Computed values

We ran r²SCAN+D3(BJ) on Na2La2Zr3O10 (space group I4/mmm) and found that its electron effective mass is 1.14 m0.

When HfGeSi4N8 (space group R3m) (-2% equibiaxial strain in (10-10)) is calculated with LDA, the electron effective mass is 0.39 m0.

When Mg2ZnO3 (space group P-6m2) (+1% equibiaxial strain in (0001)) is calculated with LDA, the electron effective mass is 0.28 m0.

When AlB3N4 (space group Pmm2) (at 8 GPa) is calculated with optB88-vdW, the electron effective mass is 0.59 m0.